Calculated properties

LDA predicts that AlZn3 [P63/mmc] (remark: doubtful: it includes the strain energy of another functional's geometry) has an enthalpy of mixing ΔH_mix with respect to pure P63/mmc aluminum and P63/mmc zinc of 49.34 meV per atom.